First-principles data

| compound | system | functional | remark | desorption energy of the product molecule [eV] |
|---|---|---|---|---|
| Si(100)-(2×1) passivated with one H per dimer atom (two per dimer) | etch step (*Si)SiF3 + HCl(g) → *SiH + SiClF3(g) (HCl breaking the last Si-Si back bond; once the site has reacted with 2 HF), 1.18 nm² surface cell | r²SCAN+rVV10 | not checked against measurements; a better way to the gas may need less; other bonds change too; the product probably lies well above its usual form | 0.34 |